r²SCAN predicts that Ca<sub>2</sub>Zn(BO<sub>3</sub>)<sub>2</sub> (C2/m) has an elastic constant C<sub>46</sub> of 19.0 GPa.
r²SCAN predicts that SrCa2Sc6O12 (P-3) has an elastic constant C<sub>11</sub> of 261 GPa, an elastic constant C<sub>12</sub> of 104 GPa, an elastic constant C<sub>13</sub> of 90.7 GPa, an elastic constant C<sub>33</sub> of 342 GPa, an elastic constant C<sub>44</sub> of 81.5 GPa and an elastic constant C<sub>14</sub> of -0.7 GPa.